formula; space group; system; method; remark; result; experimental value
PtS₂; -; freestanding sheet; GGA-PBE; -; ionization potential 6.36 eV; -
monoclinic HfPt₂SSe₅; Cm, #8; freestanding sheet, N = 2 layers; vdW-DF-C09; doubtful: the cells may differ in a second way, such as a distortion that only some of them made, so their differences needn't come from the stated change; EA 4.90 eV; -
rhombohedral ordered Ta₀.₅Nb₀.₅C; R-3m, #166; neutral C vacancy defect, relative to the pure elements, supercell of 28 atoms; r²SCAN; -; defect formation energy 0.50 eV; -
CoGe; Pm-3m; (110) surface, 8.2 Å film; GGA-PBEsol; -; net spin moment 0.15 μ_B/atom; -
AlN; -; neutral Al vacancy defect, supercell size: 48 atoms; r²SCAN; -; "average outward displacement of the defect's nearest neighbors 0.189 Å; maximum displacement of a host atom from its unrelaxed position 0.190 Å"; -
rhombohedral Mg₂CdZnO₄ (11-20); R-3m, #166; 6.1 Å thick film; SevenNet-0 (machine-learned potential); -; E_surf 1.47 J/m2; -
IrPtO4; Cmmm; F substituting for O (next to 1 Ir and 2 Pt), 1 in 16; GGA-PBEsol; -; "unit cell dimension a 6.326 Å; b lattice parameter 6.452 Å; lattice parameter c 3.206 Å; avg. dopant–NN distance (3 neighbors) 2.075 Å; volume change per atom 1.288 %"; -
hexagonal LaYAl₆; P-6m2, #187; neutral Al self-interstitial, supercell size: 48 atoms; r²SCAN; -; DOS within ~0.4 eV of EF 0.281 states/eV per atom; -
orthorhombic TiMo (010); Cmmm, #65; 6.9 Å thick film; EAM (force field); -; E_surf 1.76 J/m2; -
C54 TiSi₂ (010); Fddd, #70; 10.3 Å thick film; AM05; doubtful: it includes the strain energy of another functional's geometry; E_surf 2.28 J/m2; -
fluorite-type CoSi₂ (111); -; 9.2 Å thick film; GGA-PBE; -; work function Φ 5.18 eV; CoSi2 (Fm-3m): work function = 4.4 eV (approximate mid-value of reported values)
monoclinic Sn₂HfGeSi₂N₈; Pm, #6; neutral N vacancy defect (site 1 of 8), relative to the pure elements, supercell of 28 atoms; MACE-MPA-0 (machine-learned potential); -; defect formation energy 0.95 eV; -
C54 TiGe₂; -; substitutional Hf impurity at the Ti site, 12.5% Hf substitution; r²SCAN; -; "unit cell dimension a 5.059 Å; b lattice parameter 8.657 Å; lattice parameter c 8.795 Å; avg. dopant–NN distance (10 neighbors) 2.834 Å; volume change per atom 1.372 %"; -
Ge (311); -; film thickness: 7.0 Å, termination: H; GGA-PBE; -; surface energy referenced to the bulk and molecular H₂ 0.515 J/m2; -
Pb6SSe5; C2/m; (010) surface, 13.1 Å film; GGA-PBE; -; ionization potential 4.74 eV; -
monoclinic ordered Ga₀.₅Al₀.₅Sb; Cm, #8; -; HSE06@PBE; -; theoretical band gap 1.06 eV; -
Pt₂Pd₂Se₄Te₃S; -; freestanding sheet; PBE0@PBE; doubtful; ionization potential 6.13 eV; -
trigonal ordered Cd₀.₂₅Zn₀.₇₅O; P3m1, #156; neutral O vacancy defect (site 3 of 4), relative to the pure elements, supercell of 32 atoms; LDA; -; defect formation energy 2.13 eV; -
orthorhombic CrVP₂ (010); Imm2, #44; 6.3 Å thick film; WC; doubtful; DOS within ~0.2 eV of EF 0.952 states/eV per atom; -
monoclinic Zn₃CdSe₂S₂; Pm, #6; -; Stillinger-Weber (force field); -; "Hill shear modulus 33.02 GPa; Hill-averaged Young's modulus 85.80 GPa; frequency of the highest optical mode at Γ in the computed cell 442.9 cm-1; energy of mixing ΔE_mix (reference states: Zn₂SeS and Cd₂SeS, both in space group Pmn21) 12.47 meV per atom"; -
B2 CoAl (110); -; 8.0 Å thick film; GGA-PBE; -; DOS within ~0.2 eV of EF 0.711 states/eV per atom; -
Be6ZnCdO8; Imm2; -; GGA-PBEsol; -; electron band mass 0.45 m_e; -
orthorhombic HfGeTe₄; Cmc2₁, #36; -; HSE06@PBE; -; theoretical smallest direct gap 1.026 eV; -
rhombohedral MgZnTi₂O₆; R3, #146; -; PET-OMat-S (machine-learned potential); -; energy of mixing ΔE_mix (reference states: ZnTiO₃ and MgTiO₃, both in space group R-3) -2.580 meV per atom; -